DFT results

[HSE12s] InAl3N2As2 (space group P3m1, trigonal), (11-20)-oriented surface, 9.1-Å-thick slab (remark: doubtful: this k-mesh is coarse for a metal): ionization potential = 5.1 eV
[HSE06] PtAl3 (space group Pnma, orthorhombic), (100)-oriented surface, 6.8-Å-thick slab: computed bandgap = 0.0 eV
[r2SCAN] NbRh (space group Pmma, orthorhombic), (110)-oriented surface, 6.5-Å-thick slab: density of states within about 0.2 eV of the Fermi energy = 0.954 states/eV per atom
[SevenNet-l3i5 (machine-learned potential)] CaY2Cu (space group P4/mmm, tetragonal), neutral Y_i, supercell size: 32 atoms, reference: pure elements (remark: doubtful): E_form = 1.6 eV